Crystal  Case  Method  Remark  Core-level O 1s binding energy (from the vacuum level of the adsorbate-free surface, calibrated to one measured line) [eV]  Core-level O 1s binding-energy shift (relative to the substrate's own line) [eV]
non-crystalline SiO2 carrying 4.1 Si-CH3 terminations per nm² of surface  surface O atom (bonded to 2 Si; 2.8 Å below the adsorbate-free surface's top heavy atom) beside reacted hexafluorobutadiene (split into C5H3F5 (with CH3 from the slab, with no bond to the surface) and F (on Si)), coverage 0.69 per nm²  HSE06 ΔSCF on r²SCAN+rVV10 geometries  its lab check passed, but had no case like this; one small patch, and a learned potential made the glass; other products may be lower  537.39  0.11